Computed values

Calculations on AgZr4C3 in P63/mmc with DFT (r2SCAN) yield a reflectance at 450 nm of 40 %, a reflectance at 550 nm of 42 %, a reflectance at 633 nm of 46 % and a reflectance at 650 nm of 47 %. With DFT (r2SCAN), we obtain for Zr2Y in Cmcm a reflectance at 450 nm of 59 %, a reflectance at 550 nm of 61 %, a reflectance at 633 nm of 60 % and a reflectance at 650 nm of 60 %.